First-principles data

gaseous GeCl(OEt) (name: chloro(ethoxo)germanium) was studied in G0W0@ωB97X-D3(BJ)//ωB97X-D3(BJ), where its binding energy of the occupied level numbered 7 from the HOMO, degenerate sets counted once equals 14.4 eV, its binding energy of the occupied level numbered 8 from the HOMO, degenerate sets counted once equals 15.3 eV, its binding energy of the occupied level numbered 9 from the HOMO, degenerate sets counted once equals 16.3 eV and its binding energy of the occupied level numbered 10 from the HOMO, degenerate sets counted once equals 17.6 eV.
Yttrium at the hafnium position complexed with nitrogen at the oxygen position (Y<sub>Hf</sub>–N<sub>O</sub>) in HZO (space group Pc) (atomically ordered alloy, global-minimum geometry for each charge state q) was studied in DD-r2SCAN (remark: the supercell may bias an open shell's anisotropy; not checked against measurements), where its min eig(P<sub>ij</sub>), elastic dipole tensor, q = +3, E<sub>F</sub> − E<sub>VBM</sub> = 0 (positive for expansion) equals 14.5 eV, its elastic dipole P<sub>mid</sub> (intermediate eigenvalue, positive for outward expansion of the crystal), charge +3, E<sub>F</sub> = VBM equals 20.3 eV and its largest principal elastic dipole component, q = +3, Fermi level referenced to and set at the VBM (positive sign for lattice dilation) equals 25.0 eV.
the TS for the abstraction Ti(CH<sub>3</sub>)Cl<sub>3</sub> + SiCl<sub>3</sub> → Ti(CH<sub>3</sub>)Cl<sub>2</sub> + SiCl<sub>4</sub> in the gas phase (reaction path with 2S+1 = 2) was studied in ωB97X-D3(BJ), where its breaking titanium–chlorine bond distance equals 2.30 angstrom, its MBO(Ti–Cl) for the breaking bond equals 0.81, its distance between the Si and Cl atoms of the bond being made equals 2.53 angstrom and its BO_Mayer(Si–Cl) of the forming bond equals 0.43.
Within HSE06 hybrid DFT, complex of one oxygen vacancy and 2 hydrogen atoms near the a-HfO<sub>2</sub>/a-SiO<sub>2</sub> interface (a-HfO<sub>2</sub> side of interface 1, d = 1.2 Å) (remark: one site in one model; this method missed its lab check) is found to have a trap energy E<sub>T</sub> − E<sub>V</sub> for the +2/0 transition, with respect to the a-HfO<sub>2</sub> valence band of 3.39 eV.
A Si atom (in Cl4Si2; bonded to Cl and Si, and to 3 N of the surface) of reacted Si2Cl6 (split into Cl4Si2 (on N and Si) and 2 × Cl (on Si)) on pristine (0001) facet of β-phase Si<sub>3</sub>N<sub>4</sub> (at a coverage of 0.67/nm²) was studied in r2SCAN on r2SCAN+rVV10 geometries (remark: the surface is metastable, as it has a lower form; other products may be lower), where its ground-state Bader charge of Si equals 2.17 e, its final-state partial charge on Si from Bader analysis, including the charge of the core hole equals 1.40 e and its number of electrons gained by the adsorbate on core-hole formation from Bader analysis, which overestimates the charge transfer equals 0.89.
the reaction Ir(CH<sub>2</sub>CHCH<sub>2</sub>)<sub>2</sub>* + O* → Ir(CH<sub>2</sub>CHCH<sub>2</sub>)* + CH<sub>2</sub>CH(CH<sub>2</sub>)O* on the Ir(111) surface was studied in rev-vdW-DF2 (remark: the saddle is only one stage's, and another may be higher; a lower path, on which other bonds change too, may exist; the barrier may be far too high, as the path may not begin at the reactant's lowest pose; DFT didn't follow the whole path), where its Ir-C bond length in the transition state (breaking bond) equals 2.17 angstrom, its r(C···O) of the newly forming bond in the transition structure equals 2.02 angstrom, its modulus of the imaginary harmonic frequency of the transition structure on a rigid slab equals 408 cm^-1, its transition-state net Bader charge of the adsorbate equals -0.41 e and its ZPE correction to the forward barrier equals 0.00 eV.
Within r2SCAN-D4/SMD//B3LYP-D4, the aqueous cleavage of the Ge-O bond of Ge(GeH3)3-OH (a cluster model of germanium) by HF2⁻ (1 M etchant, 3 more waters treated explicitly, associative channel) (remark: this method missed its lab check; no saddle was found, so a constrained structure stands in for it) is found to have a ΔG‡ for Ge-O bond cleavage via TS3 measured from the separated reactants at 25 °C of 26.1 kJ/mol.
Within r2SCAN+rVV10, a neutral P atom on N's site in H-passivated AlN(000-1) (0.75 ML H coverage, 1.00 nm² surface cell) (remark: this method missed its lab check; includes a rearrangement of the surface) is found to have a segregation energy from the fifth atomic layer to a covered site in the top atomic layer (negative if favorable) of -1.07 eV, a ΔE(5 → 1, threefold site) for segregation between atomic layers (negative if favourable) of -2.37 eV and an E<sub>seg</sub> (atomic layer 5 → 3, negative if favorable) of -0.12 eV.